We ran r2SCAN ΔSCF on r2SCAN+rVV10 geometries on an N atom (bonded to 2 C and Si, and to Pt of the surface; one of 2 alike) of intact adsorbed SiMe2(NMe2)2 on pristine platinum (111) substrate (0.94 nm⁻² coverage) (remark: not checked against measurements) and found that its core-level N 1s binding-energy shift (relative to N bonded to 2 C and Si in gaseous SiMe2(NMe2)2, after adding the adsorbate-free surface's work function) is 1.47 eV, its initial-state part of the N 1s shift (relative to N bonded to 2 C and Si in gaseous SiMe2(NMe2)2, after adding the adsorbate-free surface's work function) is 4.24 eV and its final-state (screening) part of the N 1s shift (relative to N bonded to 2 C and Si in gaseous SiMe2(NMe2)2, after adding the adsorbate-free surface's work function) is -2.77 eV.
When SiMe3(NHSiMe3) adsorbed on bare TiN(111), ending in Ti (adsorbed as the whole molecule, 0.68 per square nanometre) is calculated with r2SCAN+rVV10 (remark: the slab's magnetism is unchecked; the slab's magnetism is probably much exaggerated; at best metastable, as a reacted form is lower in r2SCAN+rVV10), the deformation energy of the surface is 0.16 eV, the deformation energy of the adsorbate is 0.56 eV, the interaction energy of the deformed adsorbate and surface is -1.86 eV and the nonlocal dispersion term of the adsorption energy is -0.80 eV.
We ran r2SCAN+rVV10 on the reaction N-H* + N-ZnEt* → (N)2Zn* + C2H6 (later ligand exchange; following N-H* + ZnEt2 → N-ZnEt* + C2H6; the grafted Zn is bonded to one N and one NH2 of the surface) on β-Si3N4(0001) with 6.0 NH2 and 6.0 NH per nm² (1.50 nm² cell) (remark: not checked against measurements; may be largely strain) and found that its reaction energy (to the separated products) is 0.78 eV, its reaction energy (to the adsorbed products, before desorption) is 0.56 eV and its desorption energy of the gaseous product is 0.22 eV.
We ran r2SCAN on HSE06 geometries on S on Si's site next to interstitial H in diamond cubic Si [Fd-3m] (charge 0, spin 1/2, about C3v symmetry, nucleus: Si with 1 S at 2.33 Å and 3 Si at 2.34 to 2.35 Å, with the most spin, mean of 3 alike) (remark: the cell is far too small for this state; the isotropic part lacks core polarization) and found that its isotropic ²⁹Si hyperfine coupling a is -37.4 MHz and its axial ²⁹Si hyperfine coupling b (A∥ = a + 2b) is -8.23 MHz.
When the aluminum–nitrogen complex (Al(Ge)–N(Ge)) in Ge (total magnetization (μB): 1 for q = -1, 0 for q = -2) is calculated with hybrid DFT (HSE06) (remark: one charge is never the lowest (negative U); the carrier changes its orbital on the way; such barriers missed their lab check, and real ones can be far lower), the classical capture barrier from the configuration-coordinate curves (electron capture at charge -1) is 0.00 eV, the Marcus capture barrier (electron capture at charge -1) is 0.00 eV and the Marcus capture barrier (hole capture at charge -2) is 0.03 eV.
We ran DD-r2SCAN on iron incorporated on the yttrium sublattice in C-type Y2O3 (lowest-energy structure taken separately for each charge) (remark: the supercell may bias an open shell's anisotropy; not checked against measurements) and found that its slope of the formation energy with tensile biaxial strain in the (001) plane (charge 0) is 119 meV/%, its slope of the formation energy with tensile strain under uniaxial stress along [110] (charge 0, minimum over orientations) is 35 meV/% and its slope of the formation energy with tensile strain under uniaxial stress along [110] (charge 0, maximum over orientations) is 62 meV/%.
When palladium incorporated on the arsenic sublattice in As2Se3 [C2/m, monoclinic] (Wyckoff letter i, multiplicity 4, bonded to 3 Se, mean bond length 2.47 Å) is calculated with DD-RSH-CAM (remark: this method missed its lab check), the highest stable charge is 1 e.
When AlI* → Al* + I* on Al-terminated Ni2Al3(10-11) is calculated with harmonic transition-state theory on rev-vdW-DF2 (remark: this method missed its lab check on barriers), the log10 of the forward rate constant in s⁻¹ (200 °C) is 10.8, the log10 of the forward rate constant in s⁻¹ (300 °C) is 11.1, the log10 of the forward rate constant in s⁻¹ (400 °C) is 11.3, the log10 of the backward rate constant in s⁻¹ (300 °C, per site at unit coverages) is 6.9 and the log10 of the reaction probability per collision from the gas (300 °C) is 0.0.
When acid-assisted Si–H hydrolysis of Si(OH)3-H in water (acid: H3O⁺) (3 extra explicit H2O, [etchant] = 1 M, associative pathway) is calculated with LC-ωPBE-D3(BJ)/SMD//B3LYP-D4 (remark: this method missed its lab check; the change with temperature is unreliable; probably too high, as the hydronium must stay beside the bond), the log10 of the Eyring rate per bond in s⁻¹ (80 °C, 1 mol/L of etchant) is -6.8 and the log10 of the Eyring rate per bond in s⁻¹ (160 °C, 1 mol/L of etchant) is -4.9.
We ran r2SCAN+rVV10//rev-vdW-DF2 on solid Fe(C17H29)(C7H19Si2) (C17H29 has SMILES CC(C)(C)c1cc(C(C)(C)C)[c-](C(C)(C)C)c1, C7H19Si2 has SMILES C[Si](C)(C)[CH-][Si](C)(C)C) (molecular crystal, space group P21/c, 4 formula units per primitive cell) (remark: the same calculation in rev-vdW-DF2 missed its lab check on differences between like compounds) and found that its static sublimation energy (no vibrations) is 143.0 kJ/mol and its sublimation enthalpy at 298 K (estimated as the static energy minus 2RT) is 138.1 kJ/mol.
When Ta on Hf's site next to interstitial H in HfO2 [Pca21] (charge -3, spin 1/2, about C1 symmetry, nucleus: Hf with 7 O at 2.06 to 2.19 Å, 3.48 Å from the atom with the most spin) is calculated with DD-PBE0 on HSE06 geometries (remark: hardly checked against measurements for such a metal; the electron may be partly the host's own; the isotropic part lacks core polarization), the isotropic ¹⁷⁷Hf hyperfine coupling a is 14.2 MHz and the axial ¹⁷⁷Hf hyperfine coupling b (A∥ = a + 2b) is -0.42 MHz.
When one impact of a neutral 25 eV Kr atom on siloxane-bridged bare quartz SiO2(0001) (α phase) (incident along the normal, aimed at a point 0.1 Å from the highest Si atom, on a line that passes 1.57 Å from O at the top and 1.51 Å from O 0.1 Å below the top, slab at 0 K, depths below the host's highest atom, negative above it) is calculated with r2SCAN molecular dynamics (remark: one trajectory, not a mean), the gain in potential energy (at 106.8 fs) is 14.09 eV, the gain in potential energy (at 147.7 fs) is 13.28 eV, the gain in potential energy (at 187.7 fs) is 11.17 eV and the gain in potential energy (at 523 fs) is 4.86 eV.
We ran hybrid DFT (HSE06) on O vacancy with added S near the amorphous Al2O3/amorphous InGaZnO4 interface (at a depth of 5.1 Å in amorphous Al2O3 from interface 1) (remark: one site in one model; the passivant doesn't stay bonded at the defect; the defect moves or rebonds away from this site; this method missed its lab check) and found that its isotropic S-33 hyperfine coupling of the atom with the most spin (charge state +5) is 58.9 MHz.
We ran optB88-vdW//rev-vdW-DF2 on Al(C2H5)3* → Al(C2H5)2* + C2H5* over RhAl(110) terminated by Al and Rh, C2H5 precoverage 4.0 nm⁻² (lateral cell area: 1.01 nm²) (remark: the same calculation in rev-vdW-DF2 missed its lab check on clean surfaces' barriers; it may split as it lands; the barrier may be too high, as the path starts above the reactants' lowest state; the layer rearranges into a higher form than its reference, and a lower one may exist; the saddle is mainly another motion than the bond's breaking) and found that its activation barrier from the adsorbed reactant is 0.79 eV.
When H at an interstitial site in amorphous InGaZnO4 formed by cooling at 270 K/ps (E_F = E_CBM, μ = ½E(H2)) is calculated with HISS (remark: a learned potential made the glass; the activation energy is too high, to judge by measurements), the standard deviation over samples of the lowest formation energy plus long-range migration barrier (charge +1) is 0.18 eV.
We ran r2SCAN+rVV10//rev-vdW-DF2 on the reaction CoCp(CO)2* → CoCp(CO)* + CO* on Co/Si-terminated CoSi(100) precovered with 6.4 Cl per nm² (lateral cell area: 1.56 nm²) (remark: the same calculation in rev-vdW-DF2 missed its lab check on clean surfaces' barriers; the barrier may be too high, as the path starts above the reactants' lowest state; any barrier to entering the layer is left out; the slab's lower magnetic state isn't used) and found that its energy of the transition state relative to the gas-phase reactant is -0.63 eV.